[r2SCAN + T-matrix and Boltzmann transport] aluminum nitride, Cr on the Al site, neutral defect with 3 unpaired electrons, concentration 1 × 10²⁰ cm⁻³, directionally averaged (remark: this method missed its lab check; leaves out scattering by the defect's spin or reorientation): relative reduction in κph (300 K) = 58 %, Δ(1/κ) at 300 K = 4.0 m K/kW
[rev-vdW-DF2] the transition state for diffusion of B into the stepped Rh(211) surface, 1.4 B atoms/nm², between its most stable site on the surface and that up to 2.15 Å deep: frozen-host vibration frequency of the boron atom for the softer of its two modes transverse to the path = 298 cm-1, higher frequency of the two B modes orthogonal to the reaction coordinate in a rigid host = 805 cm-1
[r2SCAN+rVV10//rev-vdW-DF2] PtCl2(CO)2 adsorbed on Si-terminated PtSi(011) (axes b < a < c) precovered with 17.7 Pt per nm², 1.58 nm² cell (remark: the same calculation in rev-vdW-DF2 missed its lab check on clean surfaces; the surface itself rearranges; an adsorbed state may be short-lived): binding energy to the surface (negative if bound) = -2.97 eV
[DFT-r2SCAN] V_OH defect (one H inside an O vacancy) in a-In-Mg-Zn-O with In:Mg:Zn = 3:1:2, q = -1, H–Zn = 1.69 Å, H–In = 1.86 Å, nearest O at 2.70 Å from H (remark: a learned potential made the glass; this method's wavenumbers just missed their lab check): harmonic ν_max of H = 1569 cm-1, Bader atomic charge of H = -0.47 e
[optB88-vdW//rev-vdW-DF2] H2 adsorbed on (321)-oriented molybdenum after prior adsorption of 2.4 C₅H₅ groups per nm², cell cross-section 1.67 nm^2 (remark: the same calculation in rev-vdW-DF2 missed its lab check on clean surfaces; it may split as it lands; the layer has a lower arrangement that the search missed; the clean surface's cell may differ in width): ΔΔE_ads vs. clean surface (positive = weaker binding) = -0.01 eV
[DD-PBE0 on HSE06 geometries] germanium, substitutional Al impurity paired with a substitutional S impurity, at the measured lattice, charge 0, spin 1/2, about C3v symmetry, nucleus: Ge with 4 Ge at 2.45 to 2.46 Å, 9.78 Å from the atom with the most spin, mean of 3 alike (remark: the cell is far too small for this state; sensitive to the k-mesh): local spin population from Voronoi analysis = 0.004 electrons
[ωB97M-V/C-PCM//B3LYP-D4] aqueous reaction Si(OH)2F-NHSiH3 + H2PO4⁻ (Si–N scission, SiN_x cluster model), associative pathway, 3 additional explicit waters, etchant concentration 1 mol/L (remark: this method missed its lab check; ωB97M-V's Si-N barriers are far below those from measured etch rates): Gibbs energy of activation at 25 °C taken as the largest increase from the reactants or any preceding minimum = 48.1 kJ/mol, log10 of the Eyring rate constant per bond (s⁻¹) at 25 °C and 1 M etchant = 4.4
[r2SCAN+rVV10] silicon-rich hydrogenated amorphous silicon nitride (SiN:H) with 13% H (modelled as Si52N56H16), reaction Si-Si + H2 → Si-H + H-Si of one molecule with one Si-Si bond, at one 2.37 Å bond picked for a low product, with the attacked Si bonded to 3 N and 1 Si, and the leaving Si to 3 N and 1 Si at angles of 98°, 98° and 117° to the bond (remark: not checked against measurements; the glass is a bond-switching model): relative energy ΔE of the reactant complex (free gas + empty glass = 0) = -0.07 eV